DFT results

We ran r2SCAN on HfFePt2 (#139) and found that its bulk resistivity times mean free path along the axis where the product is largest is 14.7 ×10⁻¹⁶ Ω m² and its current spin polarization is -8 %.